Computed values

compound & method & remark & result \\
\hline
RuO$_{4}$* dissociation to RuO$_{3}$* + O* at the (10$\bar{1}$5) surface of ruthenium & r²SCAN+rVV10//rev-vdW-DF2 & the same calculation in rev-vdW-DF2 missed its lab check; it probably has a faster way to split & E$_{a}$ from the adsorbed reactant 0.10 eV; saddle-point energy with respect to the gaseous reactant -7.26 eV \\
MoO$_{2}$(CH$_{3}$)Cl* → MoO$_{2}$Cl* + CH$_{3}$* on Mo(111) & RPBE//rev-vdW-DF2 & - & E$_{a}$ from the adsorbed reactant 0.02 eV \\